r2SCAN+rVV10 predicts that rutile TiO₂ with 3 Ti replaced by Ga and 3 by Ta in a supercell of 8 formula units (1 SQS, σij = 0, SG Imm2, ideal rutile axes, a ≤ b) (remark: this method missed its lab check; undoped rutile TiO2 comes out much too soft) has a soft-mode frequency along a of 66 cm-1, a soft-mode frequency along b of 66 cm-1, a soft-mode frequency along c of 274 cm-1, a soft-mode share of the ionic permittivity along a of 0.12, a soft-mode share of the ionic permittivity along b of 0.12 and a soft-mode share of the ionic permittivity along c of 0.12.

DFT-LDA gives rutile-type TiO₂ with 2 substitutional Sc on the Ti sublattice and 1 vacancy on the O sublattice per 8-formula-unit cell (most stable structure found, monoclinic Cm, (110) film epitaxially constrained to MoO₂, axes referred to ideal rutile with a ≤ b) (remark: the same calculation in r2SCAN+rVV10 missed its lab check; for one orientation of the dopants; r2SCAN+rVV10 missed a lab check of how strain shifts anatase's soft mode; undoped rutile TiO2 comes out much too soft) a soft-mode frequency along a of 171 cm-1, a soft-mode frequency along b of 171 cm-1, a soft-mode frequency along c of 353 cm-1, a soft-mode share of the ionic permittivity along a of 0.39, a soft-mode share of the ionic permittivity along b of 0.41 and a soft-mode share of the ionic permittivity along c of 0.53.

r2SCAN+rVV10 predicts that rutile-phase TiO₂ with 1 substitutional Zr on the Ti sublattice per 8-formula-unit supercell (stress-free, space group C2/m, the ideal rutile cell's axes a ≤ b) (remark: this method missed its lab check; undoped rutile TiO2 comes out much too soft) has a soft-mode frequency along a of 55 cm-1, a soft-mode frequency along b of 55 cm-1, a soft-mode frequency along c of 79 cm-1, a soft-mode share of the ionic permittivity along a of 0.27, a soft-mode share of the ionic permittivity along b of 0.27 and a soft-mode share of the ionic permittivity along c of 0.58.

DFT (PBEsol) gives an anatase TiO₂ supercell of 16 formula units with 2 Ti replaced by Lu and 1 O vacancy (minimum-energy configuration among those examined, symmetry P1, at zero applied stress, ideal anatase axes ordered a ≤ b) (remark: the same calculation in r2SCAN+rVV10 missed its lab check; functionals disagree on whether it's polar; the cell is polar, so this may be a frozen ferroelectric's response) a soft-mode frequency along a of 53 cm-1, a soft-mode frequency along b of 91 cm-1, a soft-mode frequency along c of 306 cm-1, a soft-mode share of the ionic permittivity along a of 0.11, a soft-mode share of the ionic permittivity along b of 0.14 and a soft-mode share of the ionic permittivity along c of 0.12.

r2SCAN+rVV10 predicts that rutile TiO2 with 2 B for Ti and 1 O vacancy in 8 formula units (lowest arrangement found, stress-free, space group P1, the ideal rutile cell's axes a ≤ b) (remark: this method missed its lab check; the rutile cell is probably only metastable; the cell is polar, so this may be a frozen ferroelectric's response; undoped rutile TiO2 comes out much too soft) has a soft-mode frequency along a of 137 cm-1, a soft-mode frequency along b of 138 cm-1, a soft-mode frequency along c of 302 cm-1, a soft-mode share of the ionic permittivity along a of 0.11, a soft-mode share of the ionic permittivity along b of 0.14 and a soft-mode share of the ionic permittivity along c of 0.16.

DFT (PBEsol) predicts that perovskite SrSnO3 (stress-free, space group Pnma, pseudocubic axes a ≤ b ≤ c) (remark: the same calculation in r2SCAN+rVV10 missed its lab check) has a soft-mode frequency along a of 120 cm-1, a soft-mode frequency along b of 151 cm-1, a soft-mode frequency along c of 151 cm-1, a soft-mode share of the ionic permittivity along a of 0.12, a soft-mode share of the ionic permittivity along b of 0.12 and a soft-mode share of the ionic permittivity along c of 0.12.

r2SCAN+rVV10 gives the Ruddlesden–Popper (RP) compound Ba₃Hf₂O₇ (film orientation: (001), biaxial strain: +2%, space group: I4/mmm, axes: ideal Ruddlesden-Popper cell with a ≤ b) (remark: this method missed its lab check; functionals give different space groups; r2SCAN+rVV10 missed a lab check of how strain shifts anatase's soft mode) a soft-mode frequency along a of 97 cm-1, a soft-mode frequency along b of 97 cm-1, a soft-mode frequency along c of 126 cm-1, a soft-mode share of the ionic permittivity along a of 0.28, a soft-mode share of the ionic permittivity along b of 0.28 and a soft-mode share of the ionic permittivity along c of 0.25.

DFT-LDA predicts that the Ruddlesden–Popper (RP) compound Ca₂TiO₄ (stress-free, space group Pbca, the ideal Ruddlesden-Popper cell's axes a ≤ b) (remark: the same calculation in r2SCAN+rVV10 missed its lab check) has a soft-mode frequency along a of 124 cm-1, a soft-mode frequency along b of 124 cm-1, a soft-mode frequency along c of 271 cm-1, a soft-mode share of the ionic permittivity along a of 0.25, a soft-mode share of the ionic permittivity along b of 0.25 and a soft-mode share of the ionic permittivity along c of 0.13.

DFT (PBEsol) gives rutile-type TiO₂ with 2 substitutional Ga on the Ti sublattice and 1 vacancy on the O sublattice per 8-formula-unit cell (most stable configuration found, (110)-oriented film coherently strained on IrO₂, P1 symmetry, ideal rutile axes with a ≤ b) (remark: the same calculation in r2SCAN+rVV10 missed its lab check; for one orientation of the dopants; the cell is polar, so this may be a frozen ferroelectric's response; r2SCAN+rVV10 missed a lab check of how strain shifts anatase's soft mode; undoped rutile TiO2 comes out much too soft) a soft-mode frequency along a of 70 cm-1, a soft-mode frequency along b of 70 cm-1, a soft-mode frequency along c of 70 cm-1, a soft-mode share of the ionic permittivity along a of 0.23, a soft-mode share of the ionic permittivity along b of 0.12 and a soft-mode share of the ionic permittivity along c of 0.13.

DFT (PBEsol) gives rutile TiO₂ with 1 Ti replaced by Ba and 2 by Ta in a supercell of 8 formula units (minimum-energy configuration among those examined, no residual stress, sp. gr. Cm, rutile parent-cell axes (a ≤ b)) (remark: the same calculation in r2SCAN+rVV10 missed its lab check; the rutile cell is probably only metastable; the rutile cell is partly reconstructed; undoped rutile TiO2 comes out much too soft) a soft-mode frequency along a of 40 cm-1, a soft-mode frequency along b of 40 cm-1, a soft-mode frequency along c of 90 cm-1, a soft-mode share of the ionic permittivity along a of 0.14, a soft-mode share of the ionic permittivity along b of 0.14 and a soft-mode share of the ionic permittivity along c of 0.11.

DFT-LDA predicts that rutile-type TiO₂ with 1 Al on the Ti sublattice and 1 Cl on the O sublattice per 8-formula-unit cell (minimum-energy configuration among those examined, no residual stress, sp. gr. Cm, rutile parent-cell axes (a ≤ b)) (remark: the same calculation in r2SCAN+rVV10 missed its lab check; the cell is polar, so this may be a frozen ferroelectric's response; undoped rutile TiO2 comes out much too soft) has a soft-mode frequency along a of 52 cm-1, a soft-mode frequency along b of 52 cm-1, a soft-mode frequency along c of 121 cm-1, a soft-mode share of the ionic permittivity along a of 0.34, a soft-mode share of the ionic permittivity along b of 0.34 and a soft-mode share of the ionic permittivity along c of 0.18.

DFT (PBEsol) gives rutile TiO₂ with 1 Ti replaced by La and 1 by Sb in a supercell of 8 formula units (most stable of the configurations tested, unstressed C2 structure, axes as in ideal rutile with a ≤ b) (remark: the same calculation in r2SCAN+rVV10 missed its lab check; the rutile cell is partly reconstructed; functionals give different forms of the rutile cell; the cell is polar, so this may be a frozen ferroelectric's response; undoped rutile TiO2 comes out much too soft) a soft-mode frequency along a of 229 cm-1, a soft-mode frequency along b of 229 cm-1, a soft-mode frequency along c of 81 cm-1, a soft-mode share of the ionic permittivity along a of 0.16, a soft-mode share of the ionic permittivity along b of 0.16 and a soft-mode share of the ionic permittivity along c of 0.48.

DFT-LDA gives rutile TiO₂ with 1 Ti replaced by Mg and 1 by W in a supercell of 8 formula units (most stable of the configurations tested, unstressed P1 structure, axes as in ideal rutile with a ≤ b) (remark: the same calculation in r2SCAN+rVV10 missed its lab check; the cell is polar, so this may be a frozen ferroelectric's response; undoped rutile TiO2 comes out much too soft) a soft-mode frequency along a of 17 cm-1, a soft-mode frequency along b of 17 cm-1, a soft-mode frequency along c of 120 cm-1, a soft-mode share of the ionic permittivity along a of 0.62, a soft-mode share of the ionic permittivity along b of 0.69 and a soft-mode share of the ionic permittivity along c of 0.16.

DFT (PBEsol) gives anatase TiO2 with 2 In for Ti and 2 Ta for Ti in 8 formula units (lowest arrangement found, stress-free, space group P-1, the ideal anatase cell's axes a ≤ b) (remark: the same calculation in r2SCAN+rVV10 missed its lab check) a soft-mode frequency along a of 124 cm-1, a soft-mode frequency along b of 46 cm-1, a soft-mode frequency along c of 263 cm-1, a soft-mode share of the ionic permittivity along a of 0.12, a soft-mode share of the ionic permittivity along b of 0.28 and a soft-mode share of the ionic permittivity along c of 0.12.

DFT-LDA gives an anatase TiO₂ supercell of 8 formula units with 2 Ti replaced by In and 1 O vacancy (minimum-energy configuration among those examined, symmetry P1, at zero applied stress, ideal anatase axes ordered a ≤ b) (remark: the same calculation in r2SCAN+rVV10 missed its lab check; the anatase cell is probably only metastable; the anatase cell is partly reconstructed) a soft-mode frequency along a of 475 cm-1, a soft-mode frequency along b of 300 cm-1, a soft-mode frequency along c of 238 cm-1, a soft-mode share of the ionic permittivity along a of 0.09, a soft-mode share of the ionic permittivity along b of 0.09 and a soft-mode share of the ionic permittivity along c of 0.09.

r2SCAN+rVV10 gives a perovskite superlattice with SrTiO₃ and SrHfO₃ layered parallel to the (111) plane (alternating 1 and 1 cation layers, zero stress, space group P21/c, pseudocubic axes with a ≤ b ≤ c) (remark: this method missed its lab check; omits the quantum motion that keeps real SrTiO3 non-polar) a soft-mode frequency along a of 139 cm-1, a soft-mode frequency along b of 124 cm-1, a soft-mode frequency along c of 124 cm-1, a soft-mode share of the ionic permittivity along a of 0.27, a soft-mode share of the ionic permittivity along b of 0.13 and a soft-mode share of the ionic permittivity along c of 0.13.